Simulation summary

HfTiSe4 [P-4m2], at 4 GPa; PBEsol; volume: 20.9 Å3/atom
VCuOTe [P4/nmm, tetragonal], biaxially strained by +1% in the (001) plane; PBEsol; volume: 15.4 Å3/atom
Ba2YbRuO6 [Fm-3m]; PBEsol; volume: 14.0 Å3/atom
Ru2NbTi [P4/mmm, tetragonal]; MACE-MPA-0 (machine-learned potential); volume: 15.3 Å3/atom